When rhombohedral Sr4MgIn3 (space group No. 166) is calculated with HSE06, the theoretical band gap is 0.0 eV.
When neutral interstitial Tl in rhombohedral K2TlAsCl6 (space group No. 146) (30 atoms per supercell) is calculated with LDA, the theoretical widest gap near the Fermi level is 2.204 eV and the theoretical gap between filled and empty levels is 0.000 eV.